compound; symmetry; case; method; remark; result
Sc3InS6; R3; -; DFT-r2SCAN; -; max. principal κL (300 K, BTE, r2SCAN) 3.14 W/(m·K)
Cu2InAlO4; P-3m1; -; DFT-r2SCAN; -; "max. principal κL (300 K, BTE, r2SCAN) 21.32 W/(m·K); relative increase in r²SCAN κ_lat at T = 300 K on removing phonon-isotope scattering 1.4 %"
LiTaO2; P6_3/mmc; -; DFT-r2SCAN; -; max. principal κL (300 K, BTE, r2SCAN) 36.02 W/(m·K)
silicon monotelluride (SiTe); Cmc2_1; -; r2SCAN+rVV10; -; max. principal κL (300 K, BTE, r2SCAN) 13.85 W/(m·K)
ZrSnO4; Cmmm; -; DFT-r2SCAN; -; max. principal κL (300 K, BTE, r2SCAN) 39.23 W/(m·K)
HfSnO4; Cmmm; -; DFT-r2SCAN; -; max. principal κL (300 K, BTE, r2SCAN) 46.49 W/(m·K)
Ba2ZnP2; Ibam; -; r2SCAN+rVV10; -; max. principal κL (300 K, BTE, r2SCAN) 2.64 W/(m·K)
SrAl2O4; P21/m; -; DFT-r2SCAN; -; max. principal κL (300 K, BTE, r2SCAN) 20.57 W/(m·K)
ordered Mg0.5Hg0.5S; P-4m2; -; r2SCAN+rVV10; -; "max. principal κL (300 K, BTE, r2SCAN) 2.77 W/(m·K); isotope effect P = κ_pure/κ_nat − 1 on the lattice thermal conductivity at 300 K in vdW-corrected r2SCAN 1.3 %"
Cs2GeTe4; Pnma; -; DFT-r2SCAN; -; max. principal κL (300 K, BTE, r2SCAN) 0.47 W/(m·K)
Nd3InS6; Pnnm; -; r2SCAN+rVV10; -; max. principal κL (300 K, BTE, r2SCAN) 2.99 W/(m·K)
InSiP; Imm2; -; r2SCAN+rVV10; -; max. principal κL (300 K, BTE, r2SCAN) 37.03 W/(m·K)
SrTa8O14; Pbam; -; DFT-r2SCAN; -; max. principal κL (300 K, BTE, r2SCAN) 7.30 W/(m·K)
AgGa3As2Se2; C2; temperature: 300; DFT-r2SCAN; -; "max. principal κL (300 K, BTE, r2SCAN) 5.13 W/(m·K); average LTC at 300 K excluding isotope scattering, from r2SCAN Boltzmann transport calculations 4.57 W/(m·K); Γ_4ph/Γ_total of heat-carrying phonons at 300 K (r2SCAN, BTE) 13.0 %; thermal-conductivity-weighted median phonon mean free path at 300 K from r2SCAN BTE calculations 115.0 nm; lattice thermal conductivity along the a axis at 300 K from the Boltzmann transport equation with r2SCAN 4.02 W/(m·K); lattice thermal conductivity along the b axis at 300 K (BTE, r2SCAN) 4.47 W/(m·K)"
La2N2S; C2/m; temperature: 300; DFT-r2SCAN; -; "max. principal κL (300 K, BTE, r2SCAN) 7.19 W/(m·K); average LTC at 300 K excluding isotope scattering, from r2SCAN Boltzmann transport calculations 6.23 W/(m·K); Γ_4ph/Γ_total of heat-carrying phonons at 300 K (r2SCAN, BTE) 6.3 %; thermal-conductivity-weighted median phonon mean free path at 300 K from r2SCAN BTE calculations 28.1 nm; lattice thermal conductivity along the a axis at 300 K from the Boltzmann transport equation with r2SCAN 7.14 W/(m·K); lattice thermal conductivity along the b axis at 300 K (BTE, r2SCAN) 6.94 W/(m·K)"
NdScCl3; C2/m; -; r2SCAN+rVV10; -; max. principal κL (300 K, BTE, r2SCAN) 7.68 W/(m·K)
beta-Ca3Al2N4; -; -; DFT-r2SCAN; -; max. principal κL (300 K, BTE, r2SCAN) 6.64 W/(m·K)
Ca3Ga2N4; C2/c; -; DFT-r2SCAN; -; max. principal κL (300 K, BTE, r2SCAN) 5.76 W/(m·K)
calcium metasilicate (CaSiO3); Imma; -; DFT-r2SCAN; -; max. principal κL (300 K, BTE, r2SCAN) 12.03 W/(m·K)
DyZnAsO; P4/nmm; -; DFT-r2SCAN; -; max. principal κL (300 K, BTE, r2SCAN) 7.31 W/(m·K)
Ti(SeO3)2; P2_1/c; -; DFT-r2SCAN; -; max. principal κL (300 K, BTE, r2SCAN) 1.83 W/(m·K)
CdBeSe2; Pna2_1; -; r2SCAN+rVV10; -; max. principal κL (300 K, BTE, r2SCAN) 7.11 W/(m·K)
Ho2Ge2O7; Fd-3m; -; DFT-r2SCAN; -; max. principal κL (300 K, BTE, r2SCAN) 5.75 W/(m·K)
lanthanum zinc titanate (La2ZnTiO6); P2_1/c; -; DFT-r2SCAN; -; max. principal κL (300 K, BTE, r2SCAN) 3.59 W/(m·K)
Li2Ga7; R3m; temperature: 300; DFT-r2SCAN; -; "max. principal κL (300 K, BTE, r2SCAN) 1.35 W/(m·K); average LTC at 300 K excluding isotope scattering, from r2SCAN Boltzmann transport calculations 1.33 W/(m·K); Γ_4ph/Γ_total of heat-carrying phonons at 300 K (r2SCAN, BTE) 8.2 %; thermal-conductivity-weighted median phonon mean free path at 300 K from r2SCAN BTE calculations 43.0 nm; lattice thermal conductivity along the a axis at 300 K from the Boltzmann transport equation with r2SCAN 1.35 W/(m·K); lattice thermal conductivity along the b axis at 300 K (BTE, r2SCAN) 1.35 W/(m·K)"
half-Heusler TiPdSn; -; -; DFT-r2SCAN; -; max. principal κL (300 K, BTE, r2SCAN) 14.55 W/(m·K)
SrAl2SiO3N2; P2_12_12_1; -; DFT-r2SCAN; -; "max. principal κL (300 K, BTE, r2SCAN) 3.16 W/(m·K); average LTC at 300 K excluding isotope scattering, from r2SCAN Boltzmann transport calculations 2.84 W/(m·K); Γ_4ph/Γ_total of heat-carrying phonons at 300 K (r2SCAN, BTE) 11.5 %; thermal-conductivity-weighted median phonon mean free path at 300 K from r2SCAN BTE calculations 7.9 nm; lattice thermal conductivity along the a axis at 300 K from the Boltzmann transport equation with r2SCAN 3.05 W/(m·K); lattice thermal conductivity along the b axis at 300 K (BTE, r2SCAN) 3.16 W/(m·K)"
ordered ZnTe0.5Se0.5; P-4m2; -; r2SCAN+rVV10; -; max. principal κL (300 K, BTE, r2SCAN) 13.47 W/(m·K)
chalcopyrite cadmium tin phosphide; -; -; r2SCAN+rVV10; -; "max. principal κL (300 K, BTE, r2SCAN) 16.92 W/(m·K); isotope effect P = κ_pure/κ_nat − 1 on the lattice thermal conductivity at 300 K in vdW-corrected r2SCAN 4.5 %"
LaLuS3; Pnma; -; DFT-r2SCAN; -; max. principal κL (300 K, BTE, r2SCAN) 2.38 W/(m·K)
TiMoN2; P6_3/mmc; temperature: 300, grain: 20; DFT-r2SCAN; "without scattering by electrons; metallic, and in good metals electrons carry most of the heat; the lattice part leaves out scattering by electrons, so may be too high"; "max. principal κL (300 K, BTE, r2SCAN) 7.75 W/(m·K); average LTC at 300 K excluding isotope scattering, from r2SCAN Boltzmann transport calculations 7.67 W/(m·K); lattice thermal conductivity along the a axis at 300 K from the Boltzmann transport equation with r2SCAN 7.75 W/(m·K); lattice thermal conductivity along the b axis at 300 K (BTE, r2SCAN) 7.75 W/(m·K); c-axis lattice thermal conductivity at 300 K from the Boltzmann transport equation with r2SCAN 5.86 W/(m·K)"
ZnBe3Te4; P-43m; -; DFT-r2SCAN; -; "max. principal κL (300 K, BTE, r2SCAN) 24.18 W/(m·K); relative increase in r²SCAN κ_lat at T = 300 K on removing phonon-isotope scattering 12.8 %"